Crystal, Space group, Functional, Result
CaMgAu, P-62m, r²SCAN, mean Bader basin volume (Ca) 14.8 Å³; mean Bader basin volume (Mg) 9.6 Å³; mean Bader basin volume (Au) 46.3 Å³
SrMgNi, Immm, r²SCAN, volume 25.1 Å³/atom
RbLiCoBr₄, P2₁/m, r²SCAN+U+rVV10 shifted to the HSE06 gap, onset of direct absorption at 1 per μm 4.20 eV; computed onset above band gap 0.34 eV; onset of direct absorption at 10 per μm 4.89 eV; direct absorption at 589 nm 0.00 per μm; efficiency of an ideal solar cell 0.5 μm thick by direct absorption 0.0 %
V₄AuGeC₂, P6̄m2, r²SCAN, interband ε2 (3 eV) 11; interband ε2 (5 eV) 15
Pb₂Cu(OH)₂Cl₃, I4₁/acd, r²SCAN+rVV10 shifted to the HSE06 gap, refractive index at 589 nm (across c) 2.08; refractive index at 589 nm (along c) 2.09
TlCaVO₄, P2₁/m, r²SCAN+rVV10, electron mass within layers 3.6 m_e; electron density of states mass 5.3 m_e; effective density of conduction states at 300 K 3.1e+20 per cm³; distance to the next conduction band 0.02 eV; hole mass 1.4 m_e; hole mass within layers 1.7 m_e
Cs2Pu3S6, C2/m, r²SCAN+rVV10, net magnetic moment 1.27 μB/atom
SrSn₂P₂, P3̄m1, HSE06, computed least direct gap 0.67 eV; computed band gap with spin-orbit coupling 0.13 eV; computed least direct gap with spin-orbit coupling 0.65 eV